Simulation summary

a free-standing (001) film of 6 cation layers cut from polar orthorhombic (Pca21) ZrO2, polar axis c, 1×2 cell, with 2 × (OH⁻ added on the positive face and H⁺ added on the negative face), doped with 2 Al for Zr and 1 O vacancy per 53 Å² cell, dopants in the middle layers by PBEsol on r2SCAN+rVV10 geometries (remark: not checked against measurements; the doped film is only metastable) -> dopant solution energy with corundum Al2O3 and monoclinic ZrO2 as reservoirs 0.938 eV per Al
a free-standing (-111) film of 6 cation layers cut from monoclinic (P21/c) HfO2, bare, doped with 1 Al for Hf and 1 interstitial H per 44 Å² cell, dopants in the second cation layer by r2SCAN on r2SCAN+rVV10 geometries (remark: not checked against measurements) -> ΔE_sol(Al) (corundum + H2O in, monoclinic HfO2 out) 0.878 eV per Al, doping-induced shift of the dopant-side vacuum level relative to the far-side vacuum level 0.16 eV